Computed values

LiGaS2, (11-20) film, about 8 Å thick (on the ordered crystal's own axes), with Te for the outermost S by PBE+D3(BJ) → conduction band minimum below the vacuum level 4.04 eV
thortveitite-type cadmium pyrovanadate (110), 16.6 Å thick layer by r2SCAN → conduction band minimum below the vacuum level 4.47 eV
2H-gallium monosulfide, two-dimensional structure, 2L by r2SCAN+D3(BJ) → conduction band minimum below the vacuum level 3.78 eV
CdHgSeTe (P3m1), (11-20) surface, 9.1 Å film by WC → conduction band minimum below the vacuum level 4.28 eV
Bi2Sb2Se3Te3 (Pm), sheet, 1 layer by PBE+D4 (remark: doubtful) → conduction band minimum below the vacuum level 4.49 eV
AlInAsSb (11-20) (R3m), 6.6 Å thick layer by SCAN → conduction band minimum below the vacuum level 4.65 eV
α-GeTe (R3m), (11-20) surface, 8.4 Å film by PBE → conduction band minimum below the vacuum level 4.07 eV [observed: GeTe (R3m): electron affinity 4.2 eV (2e+20 carriers per cm³, from Al-Al2O3-GeTe junction, tunnelling)]
chalcopyrite magnesium silicon nitride (110), 6.5 Å thick layer by PBEsol → conduction band minimum below the vacuum level 2.91 eV
galena (lead monosulfide), (001)-oriented surface, 14.7 Å thick layer by PBE → conduction band minimum below the vacuum level 3.53 eV [observed: PbS (Fm-3m): electron affinity 4.6 eV (300 K)]
quartz-type germanium(IV) oxide (0001), 11.3 Å thick layer by r2SCAN → conduction band minimum below the vacuum level 4.88 eV
CrI2Cl, two-dimensional structure by PBE → conduction band minimum below the vacuum level 4.65 eV
Sn2HfS5Se (Cm), two-dimensional structure, 1-layer-thick film by LDA (remark: doubtful) → conduction band minimum below the vacuum level 5.89 eV
carbon (111) (Fd-3m), slab thickness 6.2 Å, H-passivated by LDA → conduction band minimum below the vacuum level 1.17 eV
ordered Si0.5Ge0.5 (11-20) (P-3m1), slab thickness 9.9 Å, H-passivated by PBEsol → conduction band minimum below the vacuum level 3.51 eV
GaBP2 (11-20) (P3m1), 7.0 Å thick layer by PBEsol → conduction band minimum below the vacuum level 4.29 eV
B3 aluminium arsenide (110), 16.2 Å thick layer by RPBE → conduction band minimum below the vacuum level 4.04 eV [observed: AlAs (zincblende, F-43m): electron affinity 3.51 eV (298 K)]